{"compound": "CrCl3", "system": "2D slab", "method": "MS2", "electron affinity [eV]": 4.26}
{"compound": "Sn6Ge5Si", "space_group": "P1", "system": "neutral missing germanium atom (v_Ge) (site 4 of 5), 24-site supercell", "method": "r2SCAN", "average outward displacement of the defect's nearest neighbors [Å]": -0.116, "maximum host-atom displacement [Å]": 0.540}
{"compound": "NbSnS2Se2", "space_group": "Cm", "method": "PBE+D3(BJ)", "volume per atom [Å3/atom]": 22.5}
{"compound": "TiSi", "space_group": "Cmmm", "system": "zirconium-on-titanium substitution (Zr_Ti), 6.25% Zr doping", "method": "LDA", "cell parameter a [Å]": 3.604, "unit-cell parameter b [Å]": 4.125, "lattice parameter c [Å]": 3.776, "average of the 12 shortest interatomic distances from the doping site [Å]": 2.784, "relative variation of the volume per atom [%]": 1.589}
{"compound": "InGa2AlO6", "space_group": "R3", "system": "titanium-on-indium substitution (Ti_In), 1 out of 4", "method": "PBE", "cell spin magnetic moment [μ_B]": 0.924, "maximum site-projected spin moment [μ_B]": 0.635}
{"compound": "PtPdSi2", "space_group": "Pmn21", "system": "(100) surface, 3.6 Å film", "method": "PBE", "remark": "doubtful: it includes the strain energy of another functional's geometry", "surface formation energy [J/m²]": 1.14}
{"compound": "GdO", "space_group": "F-43m", "system": "(110) surface plane, 5.7 Å thin film", "method": "PBE", "remark": "not the ground state", "theoretical energy band gap [eV]": 0.00}
{"compound": "CdI2-type MgBr2", "system": "sulfur-on-bromine substitution (S_Br), -0.5% biaxial strain in the (0001) plane, 1/18 doping", "method": "BLYP+D3(BJ)", "remark": "doubtful: it includes the strain energy of another functional's geometry", "energy of substitution [eV]": 2.40}
{"compound": "Al4As3Bi", "space_group": "P3m1", "system": "neutral missing arsenic atom (v_As) (site 1 of 3), 32-site supercell", "method": "PBE", "remark": "doubtful", "cell spin magnetic moment [μ_B]": 0.000, "maximum site-projected spin moment [μ_B]": 0.000}
{"compound": "GeSi11", "space_group": "P1", "system": "arsenic-on-silicon substitution (As_Si) (site 4 of 6), 1 out of 33", "method": "PET-MAD-S 1.6 (machine-learned potential)", "energy of substitution [eV]": 0.10}
{"compound": "PbCrO4", "space_group": "Cmmm", "method": "PBEsol", "E_f [eV/atom]": -1.33, "experiment": "PbCrO4 (P21/c): formation enthalpy -930.9 kJ/mol (298.15 K)"}
{"compound": "MnNiSeTe", "space_group": "P3m1", "method": "r2SCAN", "remark": "doubtful", "DOS within ~0.2 eV of E_F [states/eV per atom]": 0.170, "Fermi-surface average of v_F [10⁵ m/s]": 3.078, "spin polarization around the Fermi energy [%]": 90.00, "maximum site-projected spin moment [μ_B]": 4.110}
{"compound": "Co3Ni3P4", "space_group": "Pmm2", "method": "PBE", "cell parameter a [Å]": 3.165, "unit-cell parameter b [Å]": 6.395, "lattice parameter c [Å]": 5.838, "D_calc [g/cm3]": 6.699, "mean nearest-neighbour distance [Å]": 2.183, "Ni–neighbour distance averaged over the 4 closest atoms [Å]": 2.241}
{"compound": "Sb2Te3", "system": "bismuth-on-tellurium substitution (Bi_Te) (3-fold site) in a sheet, 1 out of 21", "method": "r2SCAN", "cell parameter a [Å]": 4.290, "thickness excluding van der Waals radii [Å]": 7.610, "average of the 3 shortest interatomic distances from the doping site [Å]": 3.002, "relative variation of the area per atom [%]": -0.211}
{"compound": "InGa3Se4", "system": "Ge substituting for In in a sheet, 1 in 4", "method": "r2SCAN+rVV10", "remark": "doubtful: it includes the strain energy of another functional's geometry", "energy of substitution [eV]": 1.78}
{"compound": "ZrWN2", "space_group": "P-6m2", "system": "(11-20) surface plane, 7.3 Å thin film", "method": "PBE", "work function Φ [eV]": 2.51}
{"compound": "CdHgSSe", "space_group": "R3m", "system": "(11-20) surface, 8.5 Å film", "method": "PBEsol", "electron affinity [eV]": 4.59}
{"compound": "NbSiC2", "space_group": "P63mc", "method": "PBEsol", "DOS within ~0.4 eV of E_F [states/eV per atom]": 0.403}
{"compound": "B1 PbS", "system": "neutral antisite sulfur on the lead sublattice (S_Pb), 32-site supercell", "method": "r2SCAN", "average outward displacement of the defect's nearest neighbors [Å]": 0.036, "maximum host-atom displacement [Å]": 0.281}
{"compound": "ScAlO3", "space_group": "R-3", "system": "(11-20) surface plane, 5.0 Å thin film", "method": "r2SCAN", "surface formation energy [J/m²]": 1.61}
{"compound": "MoSTe", "system": "2D slab", "method": "PBE0@PBE", "theoretical energy band gap [eV]": 2.18}
{"compound": "1T-PtTe2", "system": "neutral antisite tellurium on the platinum sublattice (Te_Pt), 27-atom simulation cell, Te-rich chemical potentials", "method": "MACE-MPA-0 (machine-learned potential)", "remark": "doubtful: it includes the strain energy of another functional's geometry", "formation enthalpy [eV]": 1.11}
{"compound": "Ti4GeSi7", "space_group": "C2", "system": "Zr substituting for Ti (site 2 of 3), 1 in 8", "method": "WC", "DOS within ~0.4 eV of E_F [states/eV per atom]": 0.361}
{"compound": "CoNiSi4", "system": "(11-20) slab, ~9 Å slab cut parallel to {110} of the cubic parent structure, with Ir occupying the outermost Co sites", "method": "PBE", "work function Φ [eV]": 4.82}